Computed values

## Cr2KO4 (#10)
r²SCAN+U results
volume magnetization μ0M: 0.63 T
DOS spin polarization at EF: 100 %

## Mg2Rh3Te (P-3m1)
DFT (r2SCAN) results
volume magnetization μ0M: 0.12 T
DOS spin polarization at EF: 18 %

## PdCoFe2N (#123)
DFT (r2SCAN) results
Drude plasma frequency: 3.39 eV
rms Fermi velocity ⟨v_F²⟩^(1/2): 3.06 ×10⁵ m/s
bulk resistivity × electron mean free path: 14.5 ×10⁻¹⁶ Ω m²
lowest Drude plasma frequency: 3.26 eV
maximum plasma frequency: 3.45 eV
ρλ product along the best axis: 13.8 ×10⁻¹⁶ Ω m²

## ZrCrKS4 (#6)
DFT (r2SCAN) results
single-crystal elastic constant C11: 95.5 GPa
single-crystal elastic constant C12: 22.7 GPa
single-crystal elastic constant C13: 12.9 GPa
single-crystal elastic constant C22: 115 GPa
single-crystal elastic constant C23: 14.2 GPa
single-crystal elastic constant C33: 51.0 GPa

## Cr2Cs3I9 (#194)
r²SCAN+U+rVV10 results
bulk modulus: 14 GPa

## Be2NaK3H8 (#164)
r²SCAN shifted to the HSE06 gap results
long-wavelength refractive index: 1.62
electronic contribution to the dielectric constant: 2.62
index of refraction n for 589 nm light: 1.65
Δn(λ → ∞): 0.011
refractive-index anisotropy at 589 nm: 0.012
reciprocal dispersive power: 31

## PaFeCsO5 (#15)
r²SCAN+U results
number of electrons in occupied 5f states per Pa atom: 1.5
normalized first moment of the occupied Pa 5f projected density of states about the VBM: -1.89 eV
number of electrons in occupied 2p states per O atom: 4.8
normalized first moment of the occupied O 2p projected density of states about the VBM: -2.05 eV

## Pt5Ba2B4 (#12)
DFT (r2SCAN) results
imaginary part of the dielectric constant due to interband transitions at 0.5 eV: 42
imaginary part of the dielectric constant due to interband transitions at 0.75 eV: 21
imaginary part of the dielectric constant due to interband transitions at 1 eV: 19
imaginary part of the dielectric constant due to interband transitions at 1.25 eV: 20
imaginary part of the dielectric constant due to interband transitions at 1.5 eV: 18
imaginary part of the dielectric constant due to interband transitions at 2 eV: 15